Calculated properties

According to r2SCAN+rVV10, YInSe3 (space group P21/m) has an electron effective mass along b of 0.37 m_0, a me* (2° from [100]) of 0.42 m_0 and an electron mass 2° off the ab-plane normal of 2.8 m_0.
At the r2SCAN+rVV10 level, KSnBrF2 (space group P21/m) shows an electron effective mass along b of 0.55 m_0, an effective electron mass along c* of 0.73 m_0 and a conduction-band effective mass along a of 1.4 m_0.
According to r2SCAN+rVV10, C13H20O7 (space group P21) has an electron effective mass along b of 8.4 m_0 and an electron mass 5° off the ab-plane normal of 13 m_0.
At the r2SCAN meta-GGA level, Y2S6O21 (space group P-1) shows an electron effective mass at 16° from the normal to the ac plane of 2.3 m_0 and a me* (15° from [100]) of 3.3 m_0.